First-principles data

formula & space group & system & method & E$_{surf}$ [J/m^2] \\
\hline
SmNiH3 & Cmcm & (131) surface & r2SCAN meta-GGA & 1.06 \\